DFT results

ScAl₅N₆ (space group P4̄m2), (110)-plane biaxial strain: -1.6% by r2SCAN → lattice constant a 3.146 Å, lattice constant c 13.20 Å, density 3.358 g/cm³, mean distance to the nearest neighbour 1.907 Å, shortest distance from Al to its first shell of neighbours 1.892 Å, longest distance from Al to its first shell of neighbours 1.896 Å
Ga3AlN4 (space group P3m1), +1.2% biaxial strain in the (0001) plane by r2SCAN → lattice constant a 3.205 Å, lattice constant c 10.23 Å, density 5.329 g/cm³, mean distance to the nearest neighbour 1.937 Å, shortest distance from Al to its first shell of neighbours 1.893 Å, longest distance from Al to its first shell of neighbours 1.932 Å
lead tetrachloride (PbCl₄) (space group I4̄2m), at p = 1.5 GPa by HSE06+D3 → lattice constant a 5.214 Å, lattice constant c 10.68 Å, density 3.992 g/cm³, mean distance to the nearest neighbour 2.371 Å, shortest distance from Cl to its first shell of neighbours 2.371 Å, longest distance from Cl to its first shell of neighbours 2.371 Å
Sr₂MgIn₃ (space group Cm) by r2SCAN → lattice constant a 11.84 Å, lattice constant b 5.046 Å, lattice constant c 8.195 Å, density 5.004 g/cm³, mean distance to the nearest neighbour 3.123 Å, β of the conventional cell 132.5 °
Ti₂RuZn (space group P4/mmm), uniaxial strain ε = +1% along [001] by r2SCAN → lattice constant a 3.078 Å, lattice constant c 6.280 Å, density 7.316 g/cm³, mean distance to the nearest neighbour 2.668 Å, shortest distance from Zn to its first shell of neighbours 2.717 Å, longest distance from Zn to its first shell of neighbours 2.717 Å
Sn₃Ge₃Pb₂ (space group R3m) by PBEsol → lattice constant a 4.471 Å, lattice constant c 43.98 Å, density 6.467 g/cm³, mean distance to the nearest neighbour 2.649 Å, mean distance from Ge to its 4 nearest neighbours 2.678 Å
MgCd₄O₅ (space group I4̄), uniaxial strain ε = -0.75% along [001] by HSE06 → lattice constant a 7.863 Å, lattice constant c 4.942 Å, density 6.021 g/cm³, mean distance to the nearest neighbour 2.084 Å, shortest distance from Cd to its first shell of neighbours 2.190 Å, longest distance from Cd to its first shell of neighbours 2.202 Å
Na₃LiSr₂O₄ (space group Cm), (100)-plane biaxial strain: -2% by r2SCAN → lattice constant a 14.18 Å, lattice constant b 3.581 Å, lattice constant c 6.219 Å, density 3.681 g/cm³, mean distance to the nearest neighbour 2.226 Å, shortest distance from O to its first shell of neighbours 1.943 Å
LaCu4In (space group F-43m) by r2SCAN → lattice constant a 7.362 Å, density 8.454 g/cm³, mean distance to the nearest neighbour 2.730 Å, shortest distance from La to its first shell of neighbours 3.056 Å, longest distance from La to its first shell of neighbours 3.188 Å
In₂GaP₂As (space group I4̄m2), (001)-plane biaxial strain: +1.5% by r2SCAN → lattice constant a 4.166 Å, lattice constant c 17.29 Å, density 4.827 g/cm³, mean distance to the nearest neighbour 2.505 Å, shortest distance from P to its first shell of neighbours 2.433 Å, longest distance from P to its first shell of neighbours 2.560 Å
LaIrH₆ (space group R3̄m) by r2SCAN → lattice constant a 4.673 Å, lattice constant c 11.92 Å, density 7.452 g/cm³, mean distance to the nearest neighbour 1.769 Å, shortest distance from H to its first shell of neighbours 1.654 Å, longest distance from H to its first shell of neighbours 1.654 Å
NbNi₂ (space group Cmcm) by r2SCAN → lattice constant a 7.803 Å, lattice constant b 4.491 Å, lattice constant c 4.442 Å, density 8.972 g/cm³, mean distance to the nearest neighbour 2.532 Å, shortest distance from Ni to its first shell of neighbours 2.532 Å
Nb₄Mn (space group I4/m) by r2SCAN → lattice constant a 7.216 Å, lattice constant c 3.176 Å, density 8.565 g/cm³, mean distance to the nearest neighbour 2.706 Å, shortest distance from Nb to its first shell of neighbours 2.706 Å, longest distance from Nb to its first shell of neighbours 3.341 Å
Be2ZnSSe2 (space group Cmc21) by HSE06 → lattice constant a 11.00 Å, lattice constant b 6.409 Å, lattice constant c 6.086 Å, density 4.231 g/cm³, mean distance to the nearest neighbour 2.186 Å
ScZrN (space group P-6m2) by r2SCAN → lattice constant a 3.189 Å, lattice constant c 10.85 Å, density 5.221 g/cm³, mean distance to the nearest neighbour 2.368 Å
zinc-blende SiGe by r2SCAN → lattice constant a 5.545 Å, density 3.923 g/cm³, mean distance to the nearest neighbour 2.401 Å, mean distance from Ge to its 4 nearest neighbours 2.401 Å